{"formula": "Ga2Al3P5", "sg": "R3m", "case": "at 1 GPa", "xc": "HSE06", "calculated smallest valence-to-conduction band gap at the same k-point [eV]": 2.948}
{"formula": "Cs2Hg3S8Zr2", "sg": "P-1", "xc": "r2SCAN+rVV10", "volume [Å3/atom]": 29}